When KZnMoF6 (Imma) is calculated with r²SCAN+U, the nearest neighbours (Zn–F) is 1.92 Å, the nearest neighbours (Mo–F) is 2.06 Å and the nearest neighbours (K–F) is 2.62 Å.
When Ca₂Ag₃Zn (Fmmm, No. 69) is calculated with r²SCAN, the reflectance (450 nm) is 76 %, the reflectance (550 nm) is 73 %, the reflectance (633 nm) is 69 % and the reflectance (650 nm) is 67 %.
We ran r²SCAN on ordered Cs₀.₅K₀.₅C (Pnma, No. 62) and found that its nearest neighbours (C–C) is 1.26 Å, its nearest neighbours (K–C) is 2.98 Å and its nearest neighbours (Cs–C) is 3.36 Å.
We ran r²SCAN+rVV10 on Sr₂ZnBiAs (P2₁/m, No. 11) and found that its quadrupole coupling size (Bi) is 177 MHz, its highest NQR line (Bi) is 26.9 MHz, its field gradient Vzz (As) is 9.27 ×10²¹ V/m², its field gradient's asymmetry (As) is 0.91, its quadrupole coupling size (As) is 69.7 MHz and its highest NQR line (As) is 39.3 MHz.
We ran r²SCAN+rVV10 on NdBr2Cl (Cmcm) and found that its hole mass (along c) is 0.54 m_e, its hole mass (along b) is 3.5 m_e and its hole mass (along a) is 4.0 m_e.
We ran r²SCAN+U+rVV10 on Cr(SO₄)₂Br (C2/m, No. 12) and found that its volume is 13.8 Å³/atom.
When ThPt2 (I4/mmm) is calculated with r²SCAN, the interband ε2 (3 eV) is 27 and the interband ε2 (5 eV) is 11.
When C₈H₁₆Br₂CuN₈O₂ (P2₁/c, No. 14) is calculated with r²SCAN+rVV10 shifted to the HSE06 gap, the refractive index at 589 nm (along b) is 1.68, the refractive index at 589 nm (at 26° from c) is 1.72 and the refractive index at 589 nm (at 42° from a) is 1.78.
When Ag₅ZnGa₈ (I-4, No. 82) is calculated with r²SCAN, the absorption of a small sphere in water (400 to 700 nm) is 8.2 μm²/μm³ and the absorption of a small sphere in water (700 to 1350 nm) is 1.8 μm²/μm³.
When SrSnBi₄ (C2/m, No. 12) is calculated with r²SCAN+rVV10, the resistivity times mean free path along worst axis is 43.0 ×10⁻¹⁶ Ω m².
We ran r²SCAN+rVV10 on YSnTe₃ (C2/m, No. 12) and found that its absorption of a small sphere in water (400 to 700 nm) is 8.8 μm²/μm³ and its absorption of a small sphere in water (700 to 1350 nm) is 1.2 μm²/μm³.
When MgRhZn4 (Pmma) is calculated with r²SCAN, the permittivity at 633 nm (ε1) is -7.8 and the permittivity at 633 nm (ε2) is 15.